DFT results

compound & space group & method & inverse range of the screening [Å⁻¹] \\
\hline
SrGeO3 & Pm-3m & a fit to the RPA's screening (on r²SCAN's bands) & 1.50 \\
K16Cd8Te15 & P1 & a fit to the RPA's screening (on r²SCAN's bands) & 1.09 \\
ZnNiF6 & R-3 & a fit to the RPA's screening (on r²SCAN's bands) & 1.34 \\
orthorhombic Bi2SiO5 & Cmc21 & a fit to the RPA's screening (on r²SCAN's bands) & 1.35 \\
ZnV2O6 & C2/m & a fit to the RPA's screening (on r²SCAN's bands) & 1.36 \\
Zr2Ru3OsSi2 & R3m & a fit to the RPA's screening (on r²SCAN's bands) & 1.54 \\
AgMg2InS4 & Cm & a fit to the RPA's screening (on r²SCAN's bands) & 1.21 \\
KTh2O2Te2Cl & P4/nmm & a fit to the RPA's screening (on r²SCAN's bands) & 1.26 \\
Y3BiO6 & R-3 & a fit to the RPA's screening (on r²SCAN's bands) & 1.37 \\
Sr3Cd2As2S2 & R-3m & a fit to the RPA's screening (on r²SCAN's bands) & 1.22 \\
W3SeF16 & P-1 & a fit to the RPA's screening (on r²SCAN's bands) & 1.32 \\
Be2P2O7 & Pnma & a fit to the RPA's screening (on r²SCAN's bands) & 1.42 \\
Bi2WO6 & C2/m & a fit to the RPA's screening (on r²SCAN's bands) & 1.34 \\
GeSeS & P-1 & a fit to the RPA's screening (on r²SCAN's bands) & 1.19 \\
KAgHgGeS4 & I-4 & a fit to the RPA's screening (on r²SCAN's bands) & 1.22 \\
Li2Ge2O5 & Ccc2 & a fit to the RPA's screening (on r²SCAN's bands) & 1.33 \\
cubic perovskite KTaO3 & - & a fit to the RPA's screening (on r²SCAN's bands) & 1.40 \\
LiCdAl3As4 & P-43m & a fit to the RPA's screening (on r²SCAN's bands) & 1.17 \\
ordered In0.5Al0.5F3 & R-3 & a fit to the RPA's screening (on r²SCAN's bands) & 1.48 \\
Ga3VO7 & R3m & a fit to the RPA's screening (on r²SCAN's bands) & 1.40 \\
SrIn2S4 & Fddd & a fit to the RPA's screening (on r²SCAN's bands) & 1.23 \\
Li2H4TeO6 & C2/m & a fit to the RPA's screening (on r²SCAN's bands) & 1.42 \\
ordered Mg0.25Hg0.75S & P-43m & a fit to the RPA's screening (on r²SCAN's bands) & 1.20 \\
LiAlGeTe4 & I-4 & a fit to the RPA's screening (on r²SCAN's bands) & 1.12 \\